r2SCAN gives orthorhombic intermetallic Ag2Al in No. 65 a V/N of 16.5 Å³/atom.
LDA predicts that In3NO3 in R-3m (remark: doubtful: it includes the strain energy of another functional's geometry) has an E_form of -1.44 eV per atom.